crystal & space group & system & method & remark & isotropic ¹⁷⁷Hf hyperfine coupling a [MHz] & axial ¹⁷⁷Hf hyperfine coupling b (A∥ = a + 2b) [MHz] \\
\hline
hafnium zirconate & Pc & La at the Zr position complexed with Si at the Hf position, polar orthorhombic phase, Hf and Zr in alternate (001) planes, charge 0, spin 1/2, about C1 symmetry, nucleus: Hf with 7 O at 1.99 to 2.25 Å, 1.99 Å from the atom with the most spin & HSE06 & a lower, rearranged state exists; the isotropic part lacks core polarization & -23.4 & -0.68 \\